First-principles data

Formula & Symmetry & Method & Result \\
\hline
orthorhombic Ga3 S2 Se1 & Cmcm, orthorhombic & HSE06 & calculated E$_{g}$^dir 2.86 eV; calculated band gap in the presence of spin-orbit coupling 2.80 eV; ρ$_{calc}$ 3.81 g/cc; decomposition energy ΔE$_{d}$ (compound minus competing phases) 2 meV atom⁻¹ \\
trigonal O2 Se1 Y2 & P$\bar{3}$m1, trigonal & HSE06 & calculated E$_{g}$^dir 3.43 eV; calculated band gap in the presence of spin-orbit coupling 3.05 eV \\